Computed values

## Ta2TiC3 (I4/mmm)
PET-MAD-S 1.6 (machine-learned potential) results
E_form: -0.88 eV per atom